DFT results

When an O atom (bonded to H and C; donating an H bond to F) of intact adsorbed HCOOH on fluorine-passivated anatase TiO<sub>2</sub>(101), 5.2 terminal + 5.2 bridging F per nm² (adsorbate coverage of 0.86 per nm²) is calculated with PBEsol ΔSCF on r²SCAN+rVV10 geometries (remark: not checked against measurements), the change in oxygen 1s binding energy from that of oxygen bonded to hydrogen and carbon in HCOOH vapor is 0.00 eV.
We ran HSE06 ΔSCF on r²SCAN geometries on an O atom (neighbours Ga at 1.84 Å (which has 4 O), Ga at 1.88 Å (4 O), In at 2.26 Å (6 O); 3.8 Å from the defect) at an O vacancy holding one H (charge +1; as H on metal; the missing O was bonded to 3 Ga; nearest metals Ga at 1.5 Å, Ga at 1.9 Å, Ga at 3.4 Å, Ga at 3.6 Å and Ga at 3.6 Å) in amorphous In-Ga oxide (In:Ga = 1:5) (remark: not checked against measurements; a learned potential made the glass; includes a lasting rearrangement of the glass; without the cell's charged background, about 0.2 eV higher per unit of positive charge) and found that its oxygen 1s core-level binding energy minus its mean value in the film without defects is 0.27 eV.
When an O atom (bonded to 3 Al at 1.78 to 1.88 Å; 2.5 Å from the defect's centre; 3.1 Å into the amorphous Al2O3 from the interface) at an O vacancy (charge 0; 3.7 Å into the amorphous Al2O3 from the interface) in a stack of amorphous Al<sub>2</sub>O<sub>3</sub> on an amorphous SiO<sub>2</sub> substrate is calculated with HSE06 ΔSCF (remark: atoms' shifts narrowly missed their lab check; one small model of the interface), the ΔBE (O 1s, same atom, with defect minus without) is -0.02 eV.
We ran r²SCAN ΔSCF on an O atom (neighbours Ga at 1.91 Å (which has 4 O), Zn at 2.00 Å (3 O), In at 2.13 Å (5 O); 2.35 Å from the defect) at an O vacancy with one H 3.7 Å away (charge -1; as H on metal; the missing O was bonded to 1 In, 1 Ga and 2 Zn; the metals nearest to the vacant site are Zn at 1.6 Å, In at 2.0 Å, In at 2.2 Å, Zn at 2.3 Å and Ga at 3.0 Å) in non-crystalline In–Ga–Zn oxide with [In]:[Ga]:[Zn] = 4:2:3 (remark: not checked against measurements; a learned potential made the glass; it may ionize in a larger cell; metals trap two of the electrons, and in HSE06 such forms are almost never as stable as charge +1; without the cell's charged background, about 0.2 eV higher per unit of positive charge) and found that its oxygen 1s core-level binding energy minus its mean value in the film without defects is -0.37 eV.
When an O atom (bonded to H and C, and to La of the surface; accepting 2 H bonds from O, donating an H bond to O) of intact adsorbed iPrOH on La<sub>2</sub>O<sub>3</sub>(0001) (hexagonal, hydroxylated, 10.0 OH/nm²) (adsorbate coverage of 0.83 per nm²) is calculated with PBEsol ΔSCF on r²SCAN+rVV10 geometries (remark: its lab check passed, but had no case like this; one of several forms of this termination; the surface is metastable, as it has a lower form; the substrate's O line converged slowly; a little less sure, as it converged slowly), the ΔBE(O 1s) vs. the substrate peak is 3.53 eV.
We ran PBEsol ΔSCF on r²SCAN geometries on an O atom (bonded to 1 Hf at 2.07 Å and 3 Ti at 2.09 to 2.34 Å; 2.9 Å from the defect's centre; 1.3 Å outside the electrode's outer plane that the polarization points towards) at Cl on N's site (0.9 Å into the electrode from the electrode's outer plane that the polarization points towards) in a stack of orthorhombic Hf<sub>0.5</sub>Zr<sub>0.5</sub>O<sub>2</sub> thin film between (111)-oriented TiN electrodes, with 5.6 additional oxygen atoms per square nanometer (remark: atoms' shifts narrowly missed their lab check; one small model of the interface; the oxide has a head-to-head domain wall; the shift's zero is unsure by a few tenths of an eV) and found that its ΔE<sub>B</sub>(O 1s) relative to the mean defect-free o-Hf<sub>0.5</sub>Zr<sub>0.5</sub>O<sub>2</sub> line at 3–5.5 Å from the metal is -0.36 eV, its initial-state part of the O 1s shift (relative to the mean line 3 to 5.5 Å from the metal in the orthorhombic Hf0.5Zr0.5O2 without the defect) is 0.19 eV and its final-state (screening) part of the O 1s shift (relative to the mean line 3 to 5.5 Å from the metal in the orthorhombic Hf0.5Zr0.5O2 without the defect) is -0.55 eV.
When an O atom (of a hydroxyl; neighbours In at 2.10 Å (which has 5 O), Zn at 2.14 Å (4 O), Zn at 2.23 Å (4 O); H at 0.975 Å; 0.97 Å from the defect) at interstitial H (charge +1; as a hydroxyl; nearest metals Zn at 2.3 Å, Zn at 2.6 Å, In at 2.7 Å, Ga at 2.7 Å and Zn at 2.7 Å) in a-InGaZnO<sub>4</sub> model prepared by cooling at 270 K/ps is calculated with HSE06 ΔSCF on r²SCAN geometries (remark: a learned potential made the glass; without the cell's charged background, about 0.2 eV higher per unit of positive charge), the oxygen 1s core-level binding energy minus its mean value in the film without defects is 1.54 eV.
We ran PBEsol ΔSCF on r²SCAN geometries on an O atom (bonded to 3 Hf at 2.01 to 2.16 Å; 2.7 Å from the defect's centre; 4.1 Å into the monoclinic HfO2(010) from the electrode's outer plane) at H on O's site (2.0 Å into the monoclinic HfO2(010) from the electrode's outer plane) in a stack of metal-insulator-metal stack of monoclinic (010) HfO<sub>2</sub> with (001) TiN electrodes and an additional oxygen dose of 3.7 × 10¹⁴ atoms/cm² (remark: atoms' shifts narrowly missed their lab check; one small model of the interface) and found that its ΔBE (O 1s, same atom, with defect minus without) is 0.13 eV, its initial-state contribution to the O 1s core-level shift relative to the same atom without the defect is 0.16 eV and its final-state term of ΔE<sub>B</sub>(O 1s) relative to the same atom in the defect-free model is -0.03 eV.
When an O atom (bonded to 2 Si at 1.61 Å with an angle of 134°; 2.6 Å from the defect's centre; 1.3 Å into the amorphous SiO2 from the Si/SiO2 interface at the channel's upper face) at interstitial O (charge 0; 0.8 Å into the Si from the Si/SiO2 interface at the channel's upper face) in a stack of HfO<sub>2</sub>/SiO<sub>2</sub> bilayer on (001) silicon is calculated with HSE06 ΔSCF (remark: atoms' shifts narrowly missed their lab check; one small model of the interface), the O 1s core-level shift (CLS) referenced to the mean binding energy within the a-SiO<sub>2</sub> on the channel's upper side in the absence of the defect is -0.35 eV.
When an O atom (bonded to C; one of 2 alike) of intact adsorbed dicobalt hexacarbonyl tert-butylacetylene on pristine Mo(110) (adsorbate coverage of 0.65 per nm²) is calculated with RPBE ΔSCF on r²SCAN+rVV10 geometries (remark: not checked against measurements; partly dissociated, with a bond stretched by over 18%; a charge-transfer final state, so the main line may lie higher), the ΔE<sub>B</sub>(O 1s) + Φ(adsorbate-free surface), relative to gaseous Co2(CO)6(HC≡CtBu), O bonded to C is -2.32 eV.
We ran PBEsol ΔSCF on r²SCAN+rVV10 geometries on an O atom (in C4H13N2OSn; bonded to H and Sn, and to Zn of the surface; donating an H bond to O) of the adsorbed product of the step O-Sn(NMe2)3* + H2O → O-Sn(NMe2)2(OH)* + HNMe2 (earlier: Sn(NMe2)4 binds at O-H and loses NMe2 as HNMe2) on ZnO(0001) (wurtzite, hydroxylated, 5.6 bridging OH/nm²) (adsorbate coverage of 0.92 per nm²) (remark: not checked against measurements; the slab has an unscreened polarization field; the product may have lower forms) and found that its oxygen 1s core-electron binding energy shift (ΔCEBE) from O bonded to 2 H in gaseous H<sub>2</sub>O is -5.61 eV.
We ran HSE06 ΔSCF on an O atom (bonded to 2 Al at 1.82 to 1.84 Å and 1 Ga at 1.91 Å; 3.7 Å from the defect's centre; 0.9 Å into the amorphous Al2O3 from the interface at the Ga face (0001) of Al0.25Ga0.75N) at interstitial H (charge +1; 0.7 Å into the amorphous Al2O3 from the interface at the Ga face (0001) of Al0.25Ga0.75N) in a stack of Al2O3 on Al0.25Ga0.75N(0001) (remark: atoms' shifts narrowly missed their lab check; one small model of the interface; the glass has partly ordered; a bond of the stack has broken) and found that its ΔBE (O 1s, same atom, with defect minus without) is 0.32 eV.
When an O atom (neighbours In at 2.08 Å (which has 4 O), In at 2.20 Å (5 O), In at 2.23 Å (5 O), In at 2.23 Å (6 O); 2.69 Å from the defect) at an O vacancy holding one H (charge +1; as H on metal; the missing O was bonded to 2 In and 2 Zn; nearest metals Zn at 1.9 Å, In at 2.2 Å, In at 2.3 Å, Zn at 2.7 Å and In at 3.8 Å) in amorphous In-Zn oxide (In:Zn = 5:1) is calculated with LAK ΔSCF on r²SCAN geometries (remark: not checked against measurements; a learned potential made the glass; without the cell's charged background, about 0.2 eV higher per unit of positive charge), the oxygen 1s core-level binding energy minus its mean value in the film without defects is 0.18 eV.
When an O atom (neighbours Zn at 1.90 Å (which has 3 O), Zn at 2.02 Å (4 O), Zn at 2.09 Å (4 O), In at 2.24 Å (5 O); 2.25 Å from the defect) at an O vacancy holding one H (charge +1; as H on metal; the missing O was bonded to 4 Zn; nearest metals Zn at 1.9 Å, Zn at 2.0 Å, Zn at 2.1 Å, Zn at 2.1 Å and Zn at 3.5 Å) in indium zinc oxide (amorphous, 1 In per 5 Zn) is calculated with HSE06 ΔSCF on r²SCAN geometries (remark: not checked against measurements; a learned potential made the glass; without the cell's charged background, about 0.2 eV higher per unit of positive charge), the oxygen 1s core-level binding energy minus its mean value in the film without defects is 0.26 eV.
When an O atom (bonded to 3 Si at 1.78 to 1.92 Å; 4.4 Å from the defect's centre; 1.7 Å into the amorphous SiO2 from the interface) at an O vacancy (charge +2; 5.2 Å into the amorphous SiO2 from the interface) in a stack of SiO<sub>2</sub>/Si<sub>3</sub>N<sub>4</sub> interface is calculated with HSE06 ΔSCF (remark: atoms' shifts narrowly missed their lab check; one small model of the interface; not converged with the cell's size), the O 1s chemical shift from the average binding energy in the bulk-like region of the amorphous SiO<sub>2</sub> in the absence of the defect is 2.64 eV.
We ran LAK ΔSCF on r²SCAN geometries on an O atom (neighbours Ga at 1.84 Å (which has 4 O), Ga at 1.88 Å (5 O), Zn at 2.02 Å (5 O), Zn at 2.25 Å (5 O)) in non-crystalline In–Ga–Zn oxide with [In]:[Ga]:[Zn] = 1:1:4 (non-defective cell, melt-quench realization 6) (remark: not checked against measurements; a learned potential made the glass) and found that its oxygen 1s core-level binding energy minus its mean value in the film without defects is 0.05 eV.